Compound; System; Method; Remark; Result
gaseous InMe3(OH2); name: aquatrimethylindium; B2GP-PLYP-D3(BJ)//ωB97X-D3(BJ); not checked against measurements; "IE_v 8.58 eV; first adiabatic ionization energy 7.43 eV; adiabatic electron affinity (anion is a weakly bound complex of fragments) 0.17 eV; VDE of the anionic complex of weakly interacting fragments 1.35 eV"
gaseous SnF4(NCMe); name: (acetonitrile)tetrafluorotin; PBE0-D3(BJ)//ωB97X-D3(BJ); not checked against measurements; "IE_v 12.72 eV; adiabatic ionization potential with rearrangement of the cation 10.59 eV; vertical electron affinity 0.40 eV; adiabatic electron affinity (anion is a weakly bound complex of fragments) 2.30 eV; VDE of the anionic complex of weakly interacting fragments 4.57 eV"
gaseous StBu; name: tert-butanethiyl radical; r²SCAN-D4//ωB97X-D3(BJ); not checked against measurements; "IE_v 8.65 eV; adiabatic ionization potential with rearrangement of the cation 6.24 eV; vertical electron affinity 1.86 eV; VDE (anion) 1.99 eV"
gaseous AlMe2; name: dimethylaluminium; PBE0-D3(BJ)//ωB97X-D3(BJ); not checked against measurements; "IE_v 7.05 eV; vertical electron affinity 0.50 eV; EA_adiab 0.77 eV; VDE (anion) 1.00 eV"
gaseous NiCl(NH2); name: amidochloronickel; CCSD(T)//ωB97X-D3(BJ); not checked against measurements; "IE_v 9.77 eV; vertical electron affinity 2.18 eV; EA_adiab 2.20 eV; VDE (anion) 2.26 eV"
gaseous AsH2(OiPr); name: isopropoxyarsine; PBE0-D3(BJ)//ωB97X-D3(BJ); not checked against measurements; IE_v 9.71 eV
gaseous HfCl(OMe)3; name: chlorotrimethoxohafnium; ωB97M-V//ωB97X-D3(BJ); not checked against measurements; "IE_v 10.17 eV; first adiabatic ionization energy 9.58 eV"
gaseous IrH2F; name: fluorodihydridoiridium; B2GP-PLYP-D3(BJ)//ωB97X-D3(BJ); not checked against measurements; "IE_v 9.63 eV; first adiabatic ionization energy 9.50 eV; vertical electron affinity 1.06 eV; EA_adiab 2.37 eV; VDE (anion) 2.64 eV"
gaseous BEtCl2; name: dichloro(ethyl)borane; CCSD(T)//ωB97X-D3(BJ); -; "IE_v 11.38 eV; first adiabatic ionization energy 10.43 eV"
gaseous GeCl2(NEt2); name: dichloro(diethylamido)germanium; ωB97M-V//ωB97X-D3(BJ); "not checked against measurements; spin-contaminated"; IE_v 8.10 eV
gaseous WCl5(NCO); name: pentachloro(isocyanato)tungsten; B2GP-PLYP-D3(BJ)//ωB97X-D3(BJ); not checked against measurements; "IE_v 10.94 eV; first adiabatic ionization energy 9.95 eV; vertical electron affinity 3.68 eV; EA_adiab 3.92 eV; VDE (anion) 4.01 eV"
gaseous MoO2Cl2(NMe3); name: dichlorodioxo(trimethylamine)molybdenum; B2GP-PLYP-D3(BJ)//ωB97X-D3(BJ); "not checked against measurements; spin-contaminated"; IE_v 10.91 eV